- B solute at the Cu Σ5(310)[001] STGB (fcc), interstitial impurity, 1.24 impurity atoms per nm²: r2SCAN shortest B–Cu interatomic distance 2.10 angstrom, Bader charge of the B solute -0.36 e, increase in normal expansion over the pure, solute-free grain boundary 0.06 angstrom
- clean W(110), reaction HfCp(NMe2)3 → C11H22HfN3* + H* (by C-H scission; HfCp(NMe2)3 = (cyclopentadienyl)tris(dimethylamido)hafnium) at a full inhibitor layer of trimethoxy(phenyl)silane (bound by SiPh(OMe)3 → SiC9H13O3* + ½ H2; 1.3 per nm²), less one molecule per cell,, in-plane cell area 1.48 nm²: optB88-vdW//r2SCAN+rVV10 (remark: not checked against measurements; a spectator ligand has slipped on or left its metal) reaction energy before product desorption, relative to the separated reactants -2.08 eV
- InMe3 adsorbed on bare rutile SnO2(110), coverage 0.78 per nm², reacted: split into InC2H6 (on O) and CH3 (on O), 1 In-C bond opened: r2SCAN+rVV10 (remark: electrons probably enter the slab's conduction band, so it's sensitive to the cell and method) shortest In_ads–O_surf bond distance 2.24 angstrom, shortest C_ads–O_surf bond distance 1.43 angstrom
- amorphous InGaZnO_x (In/Ga/Zn molar ratio 1/1/4), O atom (bonded to 2 Ga and 1 Zn at 1.86 to 2.06 Å), no defects, quench #1: r2SCAN (remark: such values missed their lab check; a learned potential made the glass) ¹⁷O quadrupole coupling C_Q (eQV_zz/h) 4.35 MHz, quadrupolar asymmetry parameter η_Q 0.49
- wurtzite AlN with 8.33% Mg and 8.33% Zr on the cation sublattice, (0001) growth plane, -1% biaxial strain, disorder represented by a single quasi-random Al40Mg4Zr4N48 supercell: r2SCAN+rVV10 average Born effective charge of Al perpendicular to the c axis 2.56 e, average Born effective charge of Al, ∥ c 2.71 e, average Born effective charge of Mg perpendicular to the c axis 1.83 e, average Born effective charge of Mg, ∥ c 2.06 e, average Born effective charge of Zr perpendicular to the c axis 3.83 e, average Born effective charge of Zr, ∥ c 4.16 e
- CH3NHC adsorbed on Co(0001): optB88-vdW//rev-vdW-DF2 (remark: the same calculation in rev-vdW-DF2 missed its lab check) formation energy (gas-phase references: CH4, NH3, H2) 1.71 eV
- Si(100)-(2×1), with one H on each dimer atom, reaction Si-H* + Hf(MeCp)2Me(OMe) → Si-Hf(MeCp)2(OMe)* + CH4 (ligand exchange on a hydrogen-ended surface), 1.18 nm² cell: transition-state theory on ωB97M-V//r2SCAN+rVV10 (remark: not checked against measurements) log k (base 10, s⁻¹) referenced to the adsorbed state, T = 100 °C -8.3, log k (base 10, s⁻¹) referenced to the adsorbed state, T = 200 °C -3.7, log k (base 10, s⁻¹) referenced to the adsorbed state, T = 300 °C -0.7, log k (base 10, s⁻¹) referenced to the adsorbed state, T = 400 °C 1.4
- amorphous SiO2 surface bearing 4.1 OH groups per nm², reaction O-H* + ZrCl4 → O-ZrCl3* + HCl at a full inhibitor layer of (dimethylamino)trimethylsilane (bound by SiMe3(NMe2) + H* → SiC3H9* + C2H7N; 2.8 per nm²), less one molecule per cell,, 10 Pa gas pressure, 1.45 nm² cell: transition-state theory on HSE06-D3(BJ)//r2SCAN+rVV10 (remark: not checked against measurements; one patch of a glass that a learned potential made; the slab has a lower form; with estimated vibrations) log10 of the net rate per site in s⁻¹ at 150 °C, ignoring competing reactions 3.5, log10 of the net rate per site in s⁻¹ at 250 °C, ignoring competing reactions 2.8, log10 of the net rate per site in s⁻¹ at 350 °C, ignoring competing reactions 2.3
- gaseous GaMe(NSi2H6), name: (disilylamido)(methyl)gallium: ωB97M-V//ωB97X-D3(BJ) (remark: not checked against measurements) adiabatic ionization potential 6.22 eV
- substitutional Ge atom in the top layer of Ru(0001): rev-vdW-DF2 Ge z-coordinate relative to the top atoms of the clean slab (positive towards vacuum) 0.14 angstrom, Ge displacement from the ideal lattice site 0.14 angstrom, distance from the germanium atom to its nearest ruthenium neighbor 2.72 angstrom, q_Bader(Ge) 0.05 e, maximal displacement magnitude among host atoms 0.06 angstrom
- SiH3–NHSiH3 + HF/H3O⁺ reaction in water (Si–N cleavage, cluster model of H-rich nitride or polysilazane), associative mechanism, 3 additional explicit waters, preformed etchant complex at 1 mol/L: ωB97M-V/C-PCM//B3LYP-D4 (remark: this method missed its lab check) Gibbs free energy of the reactant complex relative to the separated reactants at 25 °C 11.9 kJ/mol, activation free energy ΔG‡ from the isolated reactants to TS1 at 25 °C (H transfer with formation of the Si-F bond) 20.5 kJ/mol, Gibbs free energy of the intermediate (adduct) relative to the separated reactants at 25 °C -23.5 kJ/mol, ΔG of TS2 vs. separated reactants (Si–N cleavage, 25 °C) -10.9 kJ/mol, free energy of the product complex with respect to the isolated reactants at 25 °C -62.1 kJ/mol
- the Σ3 (22-1)/(001)[1-10] asymmetric tilt grain boundary in L12 Al3Sc: LAK + Landauer transport (remark: the same calculation in r2SCAN missed its lab check on pure metals' clean boundaries) area-normalized resistance 1.43 fΩ m², mean electron reflectivity seen from the (22-1) grain 43.7 %, mean electron reflectivity seen from the (001) grain 45.8 %, area-normalized Landauer conductance 0.3141 ×10¹⁵ S/m²
- amorphous In-Zn oxide (In:Zn = 5:1), In atom (neighbours O at 2.01, 2.14, 2.19 and 2.25 Å; H at 1.83 Å; nearest metal In at 3.22 Å; 1.83 Å from the defect) at an O vacancy holding one H (charge +1; as H on metal; the missing O was bonded to 3 In and 1 Zn; nearest metals In at 2.0 Å, Zn at 2.5 Å, In at 2.6 Å, In at 2.8 Å and In at 3.0 Å): LAK ΔSCF on r2SCAN geometries (remark: not checked against measurements; a learned potential made the glass; without the cell's charged background, about 0.2 eV higher per unit of positive charge) indium 3d core-level binding energy minus its mean value in the film without defects 0.41 eV
- amorphous InGaZnO_x (In/Ga/Zn molar ratio 5/1/3), O atom (bonded to 3 In and 1 Zn; 3.21 Å from the defect) at an O vacancy holding two H (charge 0; as two H on metals; the missing O was bonded to 2 In and 1 Zn; nearest metals In at 2.1 Å, In at 2.1 Å, Zn at 2.2 Å, In at 3.2 Å and Zn at 3.2 Å): HSE06 on r2SCAN geometries (remark: such values missed their lab check; a learned potential made the glass) ¹⁷O quadrupole coupling C_Q (eQV_zz/h) 3.35 MHz
- gas-phase dissociative electron attachment e⁻ + HfCpH2 → HfCpH + H⁻: CCSD(T)//ωB97X-D3(BJ) (remark: not checked against measurements; a ground state's spin is unsure; a structure keeps a stray imaginary mode) thermodynamic threshold energy at 0 K 2.40 eV
- cubic In2O3, zinc–hydrogen defect pair (Zn_In–H_i), charge +1, spin 1/2, on the In site with 6 O at a mean 2.19 Å, about C1 symmetry, nucleus: Zn with 4 O at 1.97 to 2.12 Å, part of the defect, 2.61 Å from the atom with the most spin: DD-PBE0 on HSE06 geometries ⁶⁷Zn quadrupolar coupling constant C_Q -10.5 MHz, spin-up minus spin-down electron count in the atom's Voronoi cell 0.003 electrons
- melt-quenched amorphous InGaZnO4 (quench rate 270 K/ps), Zn atom (bonded to 4 O; to 5 O without the defect; 2.58 Å from the defect) at interstitial H (charge -1; as a hydroxyl; nearest metals Zn at 2.5 Å, Ga at 2.6 Å, Zn at 2.6 Å, Ga at 2.8 Å and In at 2.8 Å): r2SCAN (remark: not checked against measurements; a learned potential made the glass; it may ionize in a larger cell; metals trap two of the electrons, and in HSE06 such forms are almost never as stable as charge +1; without the cell's charged background, about 0.2 eV higher per unit of positive charge; with the core hole its sign may differ) Zn 1s binding energy shift in the initial-state approximation, relative to the Zn mean in the pristine film 0.10 eV, initial-state ΔBE(Zn 1s) vs. the same atom without the defect 0.45 eV
- the gas-phase reaction HfCpCl3 + Si(OCH3)(OSiH3)3 → Hf(CH3O)Cl3 + Si(OSiH3)3(cyclo[CHCHCHCHCH]), second reactant: a molecular model of a methoxy group; surface modeled: silica: transition-state theory with Eckart tunneling on ωB97M-V//ωB97X-D3(BJ) (remark: not checked against measurements; another of the model's groups binds in the highest saddle, which may lie too low) log10 rate constant (cm3 molecule-1 s-1, 100 °C, high-P limit) -40.3, log10 rate constant (cm3 molecule-1 s-1, 200 °C, high-P limit) -35.7, log10 rate constant (cm3 molecule-1 s-1, 300 °C, high-P limit) -32.6, log10 rate constant (cm3 molecule-1 s-1, 400 °C, high-P limit) -30.4
- CH3CH2CH2* dissociation to CH3CHCH2* + H* at the (211) surface of iridium: harmonic transition-state theory on rev-vdW-DF2 (remark: this method missed its lab check on barriers) log10 of the forward rate constant in s⁻¹ at 200 °C 11.2, log10 of the forward rate constant in s⁻¹ at 300 °C 11.4, log10 of the forward rate constant in s⁻¹ at 400 °C 11.6, common logarithm of the rate constant of the back reaction in s⁻¹ per site, at 300 °C and unit coverages 4.3
- gaseous WOCl4(PMe3), name: tetrachlorooxo(trimethylphosphine)tungsten: ωB97M-V without VV10//ωB97X-D3(BJ) net dipole moment 6.36 D
- dissociative attachment process e + SbCl2(SH) → Cl⁻ + SbCl(SH) in the gas phase: r2SCAN-D4//ωB97X-D3(BJ) (remark: not checked against measurements) thermodynamic threshold energy at 0 K -0.22 eV
- a Si dangling bond (backed by two Si and one O) near the interface of HfO2/SiO2 on Si(001), 0.6 Å into the Si from interface 1, the upper (001) face of Si against SiO2, total charge 0, reaction: Si• + H2S → Si-SH + H: r2SCAN+rVV10 (remark: one path at one site in one model; the released atom ends up bonded, not free; not checked against measurements) initial-state energy, E_IS, with the lone neutral dangling bond and H2S in the gas phase as the energy zero 0.38 eV, energy change from the isolated neutral dangling bond and gaseous H2S to the final state -0.68 eV
- [Fe(C2H6O7P2)(OH)(H2O)3] = [Fe(C2H5O7P2)(OH)(H2O)3]⁻ + H⁺ in aqueous solution, ligand, in any protonation state: 1-hydroxyethane-1,1-diphosphonate: ωB97M-V/C-PCM//B3LYP-D4 with no outer waters and a literature proton hydration energy (remark: the same calculation in ωB97M-V/SMD missed its lab check) pK_a at 25 °C 3.0
- MoCl4(ads) → MoCl3(ads) + Cl(ads) on Mo(110) at a H precoverage of 5.3 nm⁻², slab cell with a surface area of 1.12 nm²: harmonic transition-state theory on RPBE//rev-vdW-DF2 (remark: the barrier may be too low, as DFT didn't follow the whole path; may be too fast, as any rise to the separated fragments isn't counted) log10 of the probability of reaction per impinging gas molecule at 300 °C, provided the layer does not block it 0.0
- a C dangling bond (backed by three Si) with added H near the interface of Al2O3 on 4H-SiC(0001), 1.1 Å into the 4H-SiC from interface 2, the C face, (000-1), of 4H-SiC against Al2O3: HISS (remark: one site in one model; a lower structure may be missing; the same calculation in HSE06 missed its lab check) passivation energy (negative if exothermic) relative to molecular H2, for E_F at the 4H-SiC mid-gap -1.86 eV
- β-Si3N4 (P63/m), B on Si's site next to C on N's site, charge -1, spin 1/2, on the N site with 3 Si at a mean 1.73 Å, about Cs symmetry, nucleus: N with 1 B at 1.62 Å and 2 Si at 1.71 to 1.72 Å, 2.65 Å from the atom with the most spin, mean of 2 alike: HSE06 nitrogen-14 hyperfine interaction tensor eigenvalue closest to zero 6.34 MHz, nitrogen-14 hyperfine interaction tensor eigenvalue with the middle absolute value 6.38 MHz, largest-magnitude principal value of the ¹⁴N hyperfine tensor 9.82 MHz, part of the ¹⁴N hyperfine constant a_iso due to core-electron spin polarization -0.88 MHz
- monoclinic P21/c ZrO2 doped with 6.25% Ti on the cation sites, on a (111) polar-phase template at -1% epitaxial strain, in its own energetically favored orientation, one Zr30Ti2O64 quasirandom configuration: r2SCAN+rVV10 (remark: the monoclinic phase is strongly distorted) effective coordination number of Ti 5.2, average first-shell bond length of Ti 1.956 angstrom, effective coordination number of Zr 6.3, average first-shell bond length of Zr 2.125 angstrom, effective coordination number of O 3.2, average first-shell bond length of O 2.115 angstrom
- aqueous [Mg(NH3)(H2O)5]²⁺, octahedral, singlet: ωB97M-V/SMD//B3LYP-D4 with 12 explicit outer waters Σq_IAO(outer H2O) 0.46 e
- Gd-for-Hf substitution at the (010)-plane 180° ferroelectric domain wall in o-phase (Pca2_1) Hf0.5Zr0.5O2, tetragonal displacement pattern kept, in-register polar layers, alternating cation planes normal to c, defect charge state -1, fractional position (0, 0, 0) in the nonpolar parent structure, one defect for every 53 Å² of wall: PBEsol on r2SCAN+rVV10 geometries (remark: not checked against measurements; the wall is held partway through a step, so it depends on the defects' spacing; uncorrected for its images' field, which can attract the wall) defect–domain-wall binding energy (positive = attractive) 0.164 eV
- gas-phase reaction AlEt3(py) → AlEt3 + pyridine, py: pyridine: ωB97M-V//PBE0-D3(BJ) (remark: this method missed its lab check) BDE at 298 K 113.2 kJ/mol, reaction Gibbs free energy at 298 K and 1 bar 64 kJ/mol, reaction Gibbs free energy at 500 K and 1 bar 29 kJ/mol, reaction Gibbs free energy at 700 K and 1 bar -5 kJ/mol
- V grown pseudomorphically on clean TiN(111) with Ti termination: PBEsol (remark: the same calculation in r2SCAN+rVV10 missed its lab check on wetting; the program warned about an electronic state; the slab's magnetism may be an artefact) mean adatom binding energy in the first ML, gas-phase atom reference (positive = bound) 5.32 eV
- wurtzite GaN doped with 50% Gd on the cation sites, fully relaxed, single Ga24Gd24N48 SQS: PBEsol (remark: not checked against measurements) square of the thickness-mode electromechanical coupling factor k_t 16.0 %